First-principles data

| Crystal | Space group | Functional | Formation energy [eV per atom] |
|---|---|---|---|
| CaPd4Ga6 | P-6m2 | r2SCAN | -0.60 |